Simulation summary

amorphous In-Ga-Zn oxide (In:Ga:Zn = 3:1:1), In atom (bonded to 6 O; 2.42 Å from the defect) at interstitial H (charge +1; as a hydroxyl; nearest metals In at 2.4 Å, In at 2.5 Å, In at 2.6 Å, Ga at 3.1 Å and In at 3.1 Å) / r2SCAN meta-GGA (remark: such values missed their lab check, which had only other elements; a learned potential made the glass; the sign means little, as η is near 1) / ¹¹⁵In NMR quadrupolar coupling parameter C_Q: 126 MHz / quadrupole asymmetry parameter η: 0.94
amorphous In-Ga oxide (In:Ga = 1:1), In atom (bonded to 4 O at 2.01 to 2.12 Å), defect-free, quenched sample 4 / HSE06 on r2SCAN geometries (remark: such values missed their lab check, which had only other elements; a learned potential made the glass) / ¹¹⁵In NMR quadrupolar coupling parameter C_Q: -338 MHz
amorphous In-Ga-Zn oxide (In:Ga:Zn = 5:1:6), In atom (bonded to 6 O; 2.91 Å from the defect) at interstitial H (charge +1; as a hydroxyl; nearest metals Zn at 2.3 Å, Zn at 2.5 Å, In at 2.5 Å, In at 2.7 Å and In at 2.9 Å) / LAK on r2SCAN geometries (remark: such values missed their lab check, which had only other elements; a learned potential made the glass) / ¹¹⁵In NMR quadrupolar coupling parameter C_Q: 149 MHz
a-In-Zn-O (cation ratio In:Zn = 2:1), In atom (bonded to 5 O at 2.05 to 2.13 Å), sample 1, generated by quenching, no defect introduced / HSE06 on r2SCAN geometries (remark: such values missed their lab check, which had only other elements; a learned potential made the glass) / ¹¹⁵In NMR quadrupolar coupling parameter C_Q: 313 MHz
non-crystalline In–Ga–Zn oxide with [In]:[Ga]:[Zn] = 1:1:2, In atom (bonded to 5 O and 1 H; to 6 O without the defect; 2.28 Å from the defect) at an O vacancy holding one H (charge +1; as H on metal; the missing O was bonded to 1 In, 1 Ga and 2 Zn; nearest metals Zn at 1.9 Å, Zn at 1.9 Å, In at 2.3 Å, Ga at 2.9 Å and Ga at 3.6 Å) / HSE06 on r2SCAN geometries (remark: such values missed their lab check, which had only other elements; a learned potential made the glass) / ¹¹⁵In NMR quadrupolar coupling parameter C_Q: -410 MHz
amorphous In-Ga-Zn oxide (In:Ga:Zn = 1:4:1), In atom (bonded to 5 O; 3.11 Å from the defect) at an O vacancy holding two H (charge +2; as one H on metal and a hydroxyl; the missing O was bonded to 3 Ga; nearest metals Ga at 1.8 Å, Ga at 2.4 Å, Ga at 2.8 Å, Ga at 2.9 Å and Ga at 3.1 Å) / HSE06 on r2SCAN geometries (remark: such values missed their lab check, which had only other elements; a learned potential made the glass) / ¹¹⁵In NMR quadrupolar coupling parameter C_Q: 397 MHz
non-crystalline In–Ga–Zn oxide with [In]:[Ga]:[Zn] = 3:1:2, In atom (with a share of the trapped electrons; neighbours O at 2.18, 2.18, 2.25, 2.38 and 2.52 Å; nearest metal Zn at 3.23 Å; 5.09 Å from the defect) at interstitial H (charge -1; as a hydroxyl; nearest metals Ga at 2.5 Å, In at 2.8 Å, Zn at 2.8 Å, Zn at 3.2 Å and Ga at 3.3 Å) / HSE06 on r2SCAN geometries (remark: such values missed their lab check, which had only other elements; a learned potential made the glass; it may ionize in a larger cell; metals trap two of the electrons, and in HSE06 such forms are almost never as stable as charge +1; the sign means little, as η is near 1) / ¹¹⁵In NMR quadrupolar coupling parameter C_Q: -176 MHz / quadrupole asymmetry parameter η: 0.88
amorphous InGaZnO4, In atom (bonded to 4 O; to 5 O without the defect; 2.76 Å from the defect) at an O vacancy holding one H (charge +1; as H on metal; the missing O was bonded to 3 In and 1 Zn; nearest metals Zn at 2.1 Å, In at 2.1 Å, In at 2.6 Å, In at 2.8 Å and Ga at 3.0 Å) / r2SCAN meta-GGA (remark: such values missed their lab check, which had only other elements; a learned potential made the glass; the structure isn't a minimum in HSE06) / ¹¹⁵In NMR quadrupolar coupling parameter C_Q: -284 MHz / quadrupole asymmetry parameter η: 0.47
amorphous In-Ga-Zn oxide (In:Ga:Zn = 4:2:3), In atom (bonded to 5 O at 2.07 to 2.20 Å), defect-free, quenched sample 6 / HSE06 on r2SCAN geometries (remark: such values missed their lab check, which had only other elements; a learned potential made the glass) / ¹¹⁵In NMR quadrupolar coupling parameter C_Q: 260 MHz
non-crystalline In–Ga–Zn oxide with [In]:[Ga]:[Zn] = 4:1:1, In atom (bonded to 6 O; to 5 O without the defect; 3.91 Å from the defect) at interstitial H (charge -1; as H on metal; nearest metals In at 1.8 Å, In at 2.0 Å, In at 2.4 Å, In at 3.2 Å and In at 3.6 Å) / HSE06 on r2SCAN geometries (remark: such values missed their lab check, which had only other elements; a learned potential made the glass; the structure isn't a minimum in HSE06; usually not the lowest form at this charge; includes a lasting rearrangement of the glass) / ¹¹⁵In NMR quadrupolar coupling parameter C_Q: -219 MHz
a-In-Zn-O (cation ratio In:Zn = 1:1), In atom (bonded to 5 O; 2.96 Å from the defect) at interstitial H (charge -1; as H on metal; nearest metals Zn at 1.7 Å, In at 1.8 Å, Zn at 2.7 Å, Zn at 2.8 Å and Zn at 2.8 Å) / HSE06 on r2SCAN geometries (remark: such values missed their lab check, which had only other elements; a learned potential made the glass; usually not the lowest form at this charge) / ¹¹⁵In NMR quadrupolar coupling parameter C_Q: -231 MHz
a-In-Zn-O (cation ratio In:Zn = 1:2), In atom (neighbours O at 2.06, 2.11, 2.14, 2.17 and 2.20 Å; nearest metal Zn at 2.99 Å; 2.36 Å from the defect) at an O vacancy (charge +2; the missing O was bonded to 3 In and 2 Zn; nearest metals Zn at 2.2 Å, In at 2.4 Å, In at 2.4 Å, Zn at 2.4 Å and In at 2.6 Å) / LAK on r2SCAN geometries (remark: such values missed their lab check, which had only other elements; a learned potential made the glass) / ¹¹⁵In NMR quadrupolar coupling parameter C_Q: 230 MHz / quadrupole asymmetry parameter η: 0.84
non-crystalline In–Ga–Zn oxide with [In]:[Ga]:[Zn] = 3:2:1, In atom (bonded to 6 O; 3.41 Å from the defect) at interstitial H (charge +1; as a hydroxyl; nearest metals In at 2.6 Å, Ga at 2.6 Å, In at 2.8 Å, In at 3.1 Å and In at 3.1 Å) / HSE06 on r2SCAN geometries (remark: such values missed their lab check, which had only other elements; a learned potential made the glass; includes a lasting rearrangement of the glass; the sign means little, as η is near 1) / ¹¹⁵In NMR quadrupolar coupling parameter C_Q: -170 MHz
amorphous In-Ga-Zn oxide (In:Ga:Zn = 5:1:3), In atom (bonded to 5 O; 3.09 Å from the defect) at interstitial H (charge +1; as a hydroxyl; nearest metals Zn at 2.4 Å, In at 2.6 Å, Ga at 2.6 Å, In at 2.8 Å and In at 3.1 Å) / r2SCAN meta-GGA (remark: such values missed their lab check, which had only other elements; a learned potential made the glass) / ¹¹⁵In NMR quadrupolar coupling parameter C_Q: 217 MHz / quadrupole asymmetry parameter η: 0.54
non-crystalline In–Ga–Zn oxide with [In]:[Ga]:[Zn] = 2:1:3, In atom (bonded to 6 O at 2.10 to 2.44 Å), sample 1, generated by quenching, no defect introduced / r2SCAN meta-GGA (remark: such values missed their lab check, which had only other elements; a learned potential made the glass) / ¹¹⁵In NMR quadrupolar coupling parameter C_Q: 357 MHz / quadrupole asymmetry parameter η: 0.25
a-In-Ga-O (cation ratio In:Ga = 3:1), In atom (bonded to 6 O; 3.64 Å from the defect) at interstitial H (charge +1; as a hydroxyl; nearest metals Ga at 2.5 Å, In at 2.7 Å, Ga at 2.9 Å, Ga at 3.2 Å and In at 3.2 Å) / r2SCAN meta-GGA (remark: such values missed their lab check, which had only other elements; a learned potential made the glass) / ¹¹⁵In NMR quadrupolar coupling parameter C_Q: 122 MHz / quadrupole asymmetry parameter η: 0.76
non-crystalline In–Ga–Zn oxide with [In]:[Ga]:[Zn] = 2:2:1, In atom (bonded to 6 O; 2.86 Å from the defect) at interstitial H (charge -1; as a hydroxyl; nearest metals Ga at 2.4 Å, In at 2.6 Å, In at 2.6 Å, In at 2.6 Å and In at 2.9 Å) / r2SCAN meta-GGA (remark: such values missed their lab check, which had only other elements; a learned potential made the glass; it may ionize in a larger cell; metals trap two of the electrons, and in HSE06 such forms are almost never as stable as charge +1; the sign means little, as η is near 1) / ¹¹⁵In NMR quadrupolar coupling parameter C_Q: -129 MHz / quadrupole asymmetry parameter η: 0.92
amorphous In-Ga-Zn oxide (In:Ga:Zn = 2:1:1), In atom (bonded to 6 O; 3.69 Å from the defect) at an O vacancy (charge 0; the missing O was bonded to 2 In, 1 Ga and 1 Zn; nearest metals Zn at 1.4 Å, In at 2.3 Å, In at 2.4 Å, Ga at 2.4 Å and Zn at 3.5 Å) / LAK on r2SCAN geometries (remark: such values missed their lab check, which had only other elements; a learned potential made the glass; it may ionize in a larger cell) / ¹¹⁵In NMR quadrupolar coupling parameter C_Q: 202 MHz
amorphous In-Ga oxide (In:Ga = 2:1), In atom (bonded to 6 O; 3.62 Å from the defect) at interstitial H (charge -1; as H on metal; nearest metals In at 1.9 Å, Ga at 2.4 Å, In at 2.6 Å, Ga at 2.9 Å and In at 3.0 Å) / LAK on r2SCAN geometries (remark: such values missed their lab check, which had only other elements; a learned potential made the glass; usually not the lowest form at this charge) / ¹¹⁵In NMR quadrupolar coupling parameter C_Q: 228 MHz
amorphous In-Ga-Zn oxide (In:Ga:Zn = 10:1:1), In atom (bonded to 6 O at 2.09 to 2.57 Å), defect-free, quenched sample 1 / LAK on r2SCAN geometries (remark: such values missed their lab check, which had only other elements; a learned potential made the glass) / ¹¹⁵In NMR quadrupolar coupling parameter C_Q: 205 MHz
a-In-Zn-O (cation ratio In:Zn = 1:3), In atom (bonded to 5 O at 2.06 to 2.29 Å), sample 3, generated by quenching, no defect introduced / r2SCAN meta-GGA (remark: such values missed their lab check, which had only other elements; a learned potential made the glass) / ¹¹⁵In NMR quadrupolar coupling parameter C_Q: -196 MHz / quadrupole asymmetry parameter η: 0.86
amorphous In-Ga-Zn oxide (In:Ga:Zn = 1:1:4), In atom (bonded to 6 O; 3.98 Å from the defect) at interstitial H (charge -1; as a hydroxyl; nearest metals Zn at 2.4 Å, Zn at 2.4 Å, Ga at 3.1 Å, In at 3.4 Å and Ga at 3.4 Å) / HSE06 on r2SCAN geometries (remark: such values missed their lab check, which had only other elements; a learned potential made the glass; metals trap two of the electrons, and in HSE06 such forms are almost never as stable as charge +1) / ¹¹⁵In NMR quadrupolar coupling parameter C_Q: 351 MHz
non-crystalline In–Ga–Zn oxide with [In]:[Ga]:[Zn] = 2:3:1, In atom (bonded to 7 O; to 6 O without the defect; 3.94 Å from the defect) at interstitial H (charge -1; as H on metal; nearest metals Ga at 1.6 Å, In at 2.2 Å, Ga at 3.0 Å, Zn at 3.0 Å and Ga at 3.3 Å) / LAK on r2SCAN geometries (remark: such values missed their lab check, which had only other elements; a learned potential made the glass; usually not the lowest form at this charge; includes a lasting rearrangement of the glass) / ¹¹⁵In NMR quadrupolar coupling parameter C_Q: -297 MHz
amorphous In-Zn oxide (In:Zn = 5:1), In atom (bonded to 6 O at 2.10 to 2.36 Å), defect-free, quenched sample 1 / LAK on r2SCAN geometries (remark: such values missed their lab check, which had only other elements; a learned potential made the glass) / ¹¹⁵In NMR quadrupolar coupling parameter C_Q: 188 MHz